{"formula": "reaction Ti(CH3CH(CH3)O)(NH3)* → Ti(CH3CH(CH3)O)(NH2)* + H* on N/Ti-terminated TiN(100)", "xc": "r²SCAN+rVV10//rev-vdW-DF2", "remark": "the same calculation in rev-vdW-DF2 missed its lab check; the barrier may be too low, as DFT didn't follow the whole path", "activation barrier from the adsorbed reactant [eV]": 0.36}
{"formula": "surface reaction O2(ad) → 2 O(ad) on Ir(111) with coadsorbed PF3 (2.9 nm⁻²)", "case": "slab area 1.03 × 10⁻¹⁴ cm² per cell", "xc": "rev-vdW-DF2", "remark": "this method missed its lab check on clean surfaces' barriers", "activation barrier from the adsorbed reactant [eV]": 0.14, "reverse activation barrier from the separately adsorbed products [eV]": 2.39, "energy of the transition state less that on the clean surface, both relative to the gas [eV]": 0.05}
{"formula": "splitting of CCCHCHCCO* into co-products CCHCHCC* and CO* on the (111) face of molybdenum", "xc": "optB88-vdW//rev-vdW-DF2", "remark": "the same calculation in rev-vdW-DF2 missed its lab check; the saddle has no imaginary mode on a rigid slab", "activation barrier from the adsorbed reactant [eV]": 0.68}
{"formula": "splitting of CH2C(O)N* into co-products CH2* and NCO* on the (111) face of copper", "xc": "RPBE//rev-vdW-DF2", "activation barrier from the adsorbed reactant [eV]": 0.60}
{"formula": "decomposition of surface-bound Ru(cyclo-C(CHCH3)CHCHCHCH) to adsorbed Ru and adsorbed cyclo-C(CHCH3)CHCHCHCH on ruthenium (10-11)", "xc": "optB88-vdW//rev-vdW-DF2", "remark": "the same calculation in rev-vdW-DF2 missed its lab check", "activation barrier from the adsorbed reactant [eV]": 0.34}
{"formula": "*Ru(CO)5 → *Ru(CO)4 + *CO on the Al-terminated (100) facet of RuAl", "xc": "r²SCAN+rVV10//rev-vdW-DF2", "remark": "the same calculation in rev-vdW-DF2 missed its lab check", "activation barrier from the adsorbed reactant [eV]": 0.50, "energy of the transition state relative to the gas-phase reactant [eV]": -1.81}
{"formula": "CH2(ads) → CH(ads) + H(ads) on Ni-terminated δ-Ni2Si(100) (axes b < a < c)", "xc": "r²SCAN+rVV10//rev-vdW-DF2", "remark": "the same calculation in rev-vdW-DF2 missed its lab check", "activation barrier from the adsorbed reactant [eV]": 0.89}
{"formula": "dissociation of adsorbed SiClCH2CHCH2 into adsorbed SiCH2CHCH2 and an adsorbed Cl atom on Si-terminated PtSi(011) (axes b < a < c)", "xc": "optB88-vdW//rev-vdW-DF2", "remark": "the same calculation in rev-vdW-DF2 missed its lab check; the barrier may be far too high, as the path may not begin at the reactant's lowest pose", "activation barrier from the adsorbed reactant [eV]": 0.66}
{"formula": "dissociation of adsorbed CH3C(CH)CH2 into adsorbed CH2C(CH)CH2 and H on the Al/Rh-terminated RhAl(110) surface", "xc": "r²SCAN+rVV10//rev-vdW-DF2", "remark": "the same calculation in rev-vdW-DF2 missed its lab check", "activation barrier from the adsorbed reactant [eV]": 0.95}
{"formula": "the reaction AlCl2* → AlCl* + Cl* on Al/Co-terminated CoAl(110)", "xc": "r²SCAN+rVV10//rev-vdW-DF2", "remark": "the same calculation in rev-vdW-DF2 missed its lab check; the slab's lower magnetic state isn't used", "activation barrier from the adsorbed reactant [eV]": 0.22}
{"formula": "reaction CH3C* → CH3* + C* on Si-terminated hexagonal MoSi2(10-11)", "xc": "r²SCAN+rVV10//rev-vdW-DF2", "remark": "the same calculation in rev-vdW-DF2 missed its lab check", "activation barrier from the adsorbed reactant [eV]": 2.00}
{"formula": "Rh(C2H5)F5* dissociation to Rh(C2H4)F5* + H* at the (111) surface of rhodium", "xc": "RPBE//rev-vdW-DF2", "remark": "further bonds break past the saddle", "activation barrier from the adsorbed reactant [eV]": 1.27}
{"formula": "the reaction Cu(acac)2* → Cu(CH3C(O)CHC(CH2)O)(acac)* + H* on Al-terminated θ-CuAl2(001) precovered with 15.9 Al per nm²", "case": "1.83 nm² cell, acac: acetylacetonate", "xc": "rev-vdW-DF2", "remark": "this method missed its lab check on clean surfaces' barriers; a bond is so stretched that an adsorbate may be little more than its pieces; an adsorbed state may be short-lived; it may split as it lands", "activation barrier from the adsorbed reactant [eV]": 1.25}
{"formula": "CH3Cl* → CH3* + Cl* on Si-terminated TiSi(210) (b < c < a)", "xc": "rev-vdW-DF2", "remark": "this method missed its lab check", "activation barrier from the adsorbed reactant [eV]": 0.99, "energy of the transition state relative to the gas-phase reactant [eV]": 0.26}
{"formula": "reaction Hf(N(CH3)2)2(NH)* → Hf(HN(CH3)2)(N(CH3)2)N* on Hf/N-terminated HfN(100)", "xc": "optB88-vdW//rev-vdW-DF2", "remark": "the same calculation in rev-vdW-DF2 missed its lab check; the program warned about an electronic state", "activation barrier from the adsorbed reactant [eV]": 1.92}
{"formula": "H loss from CH3C(CH)CH2* to give CH3C(CH)CH* and H* on the N-terminated (10-11) facet of epsilon-TaN", "xc": "rev-vdW-DF2", "remark": "this method missed its lab check", "activation barrier from the adsorbed reactant [eV]": 0.57}
{"formula": "dissociation of adsorbed OH into adsorbed H and O on Si-terminated NiSi2(111)", "xc": "optB88-vdW//rev-vdW-DF2", "remark": "the same calculation in rev-vdW-DF2 missed its lab check", "activation barrier from the adsorbed reactant [eV]": 1.50}
{"formula": "the reaction MoO2NCl* → MoO2N* + Cl* on Mo/N-terminated β-Mo2N(001)", "xc": "rev-vdW-DF2", "remark": "this method missed its lab check", "activation barrier from the adsorbed reactant [eV]": 0.13}
{"formula": "cyclo[CH2CH2CH2CH2CHCH](ads) → cyclo[CH2CH2CH2CHCHCH](ads) + H(ads) on the mixed Ru/Si-terminated (110) surface of CsCl-structured RuSi", "xc": "r²SCAN+rVV10//rev-vdW-DF2", "remark": "the same calculation in rev-vdW-DF2 missed its lab check", "activation barrier from the adsorbed reactant [eV]": 0.88, "energy of the transition state relative to the gas-phase reactant [eV]": -0.15}
{"formula": "dissociation of adsorbed BO into adsorbed B and O on Si-terminated CoSi2(111)", "xc": "rev-vdW-DF2", "remark": "this method missed its lab check; only an estimate, as no saddle converged", "activation barrier from the adsorbed reactant [eV]": 1.87}
{"formula": "reaction Sc(acac)3* → Sc(acac)2* + acac* on Sc/Si-terminated ScSi(010) (axes c < a < b)", "case": "acac: acetylacetonate", "xc": "optB88-vdW//rev-vdW-DF2", "remark": "the same calculation in rev-vdW-DF2 missed its lab check; the program warned about an electronic state", "activation barrier from the adsorbed reactant [eV]": 0.90, "energy of the transition state relative to the gas-phase reactant [eV]": -4.94}
{"formula": "splitting of chemisorbed C2H6 into adsorbed C2H5 and a hydrogen adatom on Si-terminated NbSi2(10-12)", "xc": "RPBE//rev-vdW-DF2", "remark": "the reactant is unbound in this method, so this means little", "activation barrier from the adsorbed reactant [eV]": 1.41}
{"formula": "splitting of chemisorbed C2H2 into adsorbed CHC and a hydrogen adatom on Si-terminated TaSi2(10-12)", "xc": "rev-vdW-DF2", "remark": "this method missed its lab check", "activation barrier from the adsorbed reactant [eV]": 0.88, "energy of the transition state relative to the gas-phase reactant [eV]": -1.75}
{"formula": "CH3NCH2* dissociation to CH3NCH* + H* at the (0001) surface of cobalt", "xc": "optB88-vdW//rev-vdW-DF2", "remark": "the same calculation in rev-vdW-DF2 missed its lab check", "activation barrier from the adsorbed reactant [eV]": 0.20, "energy of the transition state relative to the gas-phase reactant [eV]": -1.19}
{"formula": "the reaction SiH3CH2CHCH2* → CH2CHCH2* + SiH3* on Si-terminated MnP-type RhSi(011) (axes b < a < c)", "xc": "optB88-vdW//rev-vdW-DF2", "remark": "the same calculation in rev-vdW-DF2 missed its lab check; it probably has a faster way to split", "activation barrier from the adsorbed reactant [eV]": 1.71, "energy of the transition state relative to the gas-phase reactant [eV]": 0.60}
{"formula": "H loss from cyclo[C(CHCH3)CCHCHCH]* to the surface, giving cyclo[C(CCH3)CCHCHCH]* + H*, on Ni/Si-terminated NiSi(111)", "xc": "rev-vdW-DF2", "remark": "this method missed its lab check", "activation barrier from the adsorbed reactant [eV]": 1.15}
{"formula": "reaction CH3NH* → CH3* + NH* on Si/Ti-terminated C54-TiSi2(131) (axes a < b < c)", "xc": "RPBE//rev-vdW-DF2", "activation barrier from the adsorbed reactant [eV]": 1.44}
{"formula": "Al–H bond cleavage in AlH(N(CH3)3)* to form Al(N(CH3)3)* and H* on Pt(111)", "xc": "optB88-vdW//rev-vdW-DF2", "remark": "the same calculation in rev-vdW-DF2 missed its lab check; a pose with a barely broken bond is lower; the saddle is mainly another motion than the bond's breaking", "activation barrier from the adsorbed reactant [eV]": 0.04}
{"formula": "*SiHI → *SiI + *H on t-WSi2(112) (tetragonal phase, Si-terminated)", "xc": "RPBE//rev-vdW-DF2", "remark": "the barrier may be too low, as DFT didn't follow the whole path", "activation barrier from the adsorbed reactant [eV]": 0.58}
{"formula": "dissociation of adsorbed HF into adsorbed F and H on Si-terminated Mo3Si(110)", "xc": "RPBE//rev-vdW-DF2", "activation barrier from the adsorbed reactant [eV]": 0.49, "energy of the transition state relative to the gas-phase reactant [eV]": 0.48}
{"formula": "reaction BC* → B* + C* on Si-terminated IrSi(011) (axes b < a < c)", "xc": "rev-vdW-DF2", "remark": "this method missed its lab check; the surface itself rearranges", "activation barrier from the adsorbed reactant [eV]": 1.56}